Simulation summary

PBEsol predicts that ZnCo2Mn2Hf (Imm2, #44) (1:1 superlattice) (remark: not the ground state) has a net magnetization of 0.5 Bohr magnetons per atom.
HISS gives ZnNi2Fe2Ta (P-4m2, #115) (2:2 superlattice) a net magnetization of 1.0 Bohr magnetons per atom.
r²SCAN predicts that InCrFBr2 (P4/mmm) has a net magnetization of 0.8 Bohr magnetons per atom.
r²SCAN predicts that Fe2CuCo2NiCdGa (Pmm2) (1 + 1 superlattice) has a net magnetization of 1.1 Bohr magnetons per atom.
HISS gives RhNiCs2S4 (P2/m, #10) (1:1 superlattice) a net magnetization of 0.1 Bohr magnetons per atom.
r²SCAN predicts that Al4Pt3Ni3Co2 (Pc, #7) (2:2 superlattice) has a net magnetization of 0.3 Bohr magnetons per atom.
r²SCAN gives Co8N (Fm-3m, #225) a net magnetization of 1.5 Bohr magnetons per atom.
optB88-vdW predicts that Cu2CrSbTe4 (R-3m) (1 + 1 superlattice) has a net magnetization of 0.4 Bohr magnetons per atom.